We ran PET-OMat-S (machine-learned potential) on the HfMo2N3 (10-10) surface (P6322, no. 182) (13.0 Å slab) and found that its surface formation energy is 2.11 J/m2.